Computed values

We ran rev-vdW-DF2 on ZnEt2 adsorbed on bare TiN(100) (molecular adsorption, coverage 0.56 nm⁻²) and found that its shortest Zn(adsorbate)-N(surface) bond length is 2.13 Å.
We ran harmonic transition-state theory on rev-vdW-DF2 on the reaction Rh(acac)(CO)2* → Rh(acac)(CO)* + CO* on Al/Rh-terminated RhAl(110) (acac: acetylacetonate) (remark: this method missed its lab check on barriers) and found that its log₁₀ of the forward rate constant k$_{f}$ (s⁻¹) at 200 °C is 8.6, its log₁₀ of the forward rate constant k$_{f}$ (s⁻¹) at 300 °C is 9.6, its log₁₀ of the forward rate constant k$_{f}$ (s⁻¹) at 400 °C is 10.3, its log10 of the reverse rate coefficient in s⁻¹ per surface site at 300 °C, for unit coverages of the reacting species is 2.3 and its reactive sticking coefficient at 300 °C (log10) is 0.0.
When the gas-phase dissociative electron attachment e⁻ + MoO2(OMe) → MoO(OMe)⁻ + O is calculated with r2SCAN-D4//ωB97X-D3(BJ) (remark: not checked against measurements), the thermodynamic energy threshold E$_{thr}$ at 0 K is 5.81 eV.
When the silyl-transfer reaction ZnCl$_{2}$ + Si$_{2}$H$_{6}$ → Zn(SiH$_{3}$)Cl + SiH$_{3}$Cl in the gas phase is calculated with ωB97M-V//ωB97X-D3(BJ) (remark: not checked against measurements), the singlet TS enthalpy relative to isolated reactants (T = 298 K) is 116.2 kJ/mol.
When an In atom (bonded to 5 O; 2.83 Å from the defect) at an O vacancy holding one H (charge -1; as H on metal; the missing O was bonded to 2 In and 1 Ga; nearest metals Ga at 2.0 Å, In at 2.7 Å, In at 3.0 Å, In at 3.1 Å and In at 3.4 Å) in amorphous In-Ga-Zn oxide (In:Ga:Zn = 10:1:1) is calculated with HSE06 on r2SCAN geometries (remark: such values missed their lab check, which had only other elements; a learned potential made the glass; it may ionize in a larger cell; metals trap two of the electrons, and in HSE06 such forms are almost never as stable as charge +1; includes a lasting rearrangement of the glass), the ¹¹⁵In quadrupolar coupling constant C_Q is -194 MHz.
When the $\mathrm{O_{i}}$ defect in Al$_{3}$Ru$_{2}$ (I4/mmm, No. 139) (p(O$_{2}$) = 1 bar, compound formation neglected) is calculated with DFT (r2SCAN) (remark: not checked against measurements; beyond the dilute limit, so only a formal value), the common logarithm of the equilibrium O-to-host atom ratio in solid solution at 100 °C is 11.0, the common logarithm of the equilibrium O-to-host atom ratio in solid solution at 400 °C is 4.1 and the common logarithm of the equilibrium O-to-host atom ratio in solid solution at 800 °C is 0.9.
We ran DFT (PBEsol) on Ga$_{2}$Au$_{2}$Sr (P4/nmm, No. 129) (after r2SCAN structural relaxation) and found that its ρλ along the a axis at constant λ is 10.6 ×10⁻¹⁶ Ω m², its c-axis ρ₀λ figure of merit in the constant-mean-free-path approximation is 30.5 ×10⁻¹⁶ Ω m² and its resistivity-mean free path product ρλ in the constant-λ approximation (from the orientationally averaged conductivity) is 13.6 ×10⁻¹⁶ Ω m².
When an O atom (bonded to 4 In; 3.38 Å from the defect) at interstitial H (charge -1; as H on metal; nearest metals In at 1.8 Å, In at 1.9 Å, Zn at 3.1 Å, In at 3.3 Å and Ga at 3.3 Å) in amorphous indium gallium zinc oxide with an atomic ratio of In:Ga:Zn = 4:1:1 is calculated with DFT (r2SCAN) (remark: such values missed their lab check; a learned potential made the glass; usually not the lowest form at this charge; the sign means little, as η is near 1), the ¹⁷O quadrupole coupling C_Q (eQV_zz/h) is -2.34 MHz and the asymmetry parameter η of the electric field gradient tensor is 0.93.
We ran LC-ωPBE-D3(BJ)/SMD//B3LYP-D4 with no outer waters and a literature proton hydration energy on the aqueous equilibrium [Bi(OH)2(H2O)4]⁺ ⇌ [Bi(OH)3] + 3 H2O + H⁺ (remark: the same calculation in ωB97M-V/SMD missed its lab check; the method's mean absolute error on like measurements is 4.1 log units) and found that its acid dissociation constant (pKa) at 25 °C is -0.7.
We ran hybrid DFT (HSE06) on missing O atom with 2 H atoms added, near the boundary of amorphous HfO$_{2}$ on amorphous In$_{3}$GaZn$_{2}$O$_{8}$ (at a depth of 6.4 Å in amorphous In$_{3}$GaZn$_{2}$O$_{8}$ from interface 1) (remark: one site in one model; the passivant doesn't stay bonded at the defect) and found that its total spin magnetization in charge state +4 is 0.00 μB.
When the $\mathrm{B_{i}}$ defect in zinc-blende GeSi is calculated with DD-RSH-CAM (remark: this charge state isn't settled), the distance between B and its nearest neighbor Si in the -1 charge state is 1.98 Å.
We ran DFT-LDA on wurtzite AlN containing 8.33 at.% boron relative to total cations (uniform switching path through layered-hexagonal, (0001) film, ε$_{biax}$ = -1%, one quasirandom Al$_{44}$B$_{4}$N$_{48}$ cell) (remark: not checked against measurements) and found that its polarization reversal barrier is 451.2 meV per formula unit and its energy offset of the reversed-polarization state from the starting state, without dopant migration is 0.0 meV per formula unit.